- wurtzite aluminium nitride, Os(Al), charge +3, spin 1, about C3v symmetry, nucleus: Al with 4 N at 1.85 to 2.00 Å, 3.21 Å from the atom with the most spin, mean of 6 alike: DD-PBE0 on HSE06 geometries ²⁷Al nuclear quadrupole coupling constant (NQCC) 12.3 MHz, ∫(ρ↑ − ρ↓) dV over the atom's Voronoi cell 0.010 electrons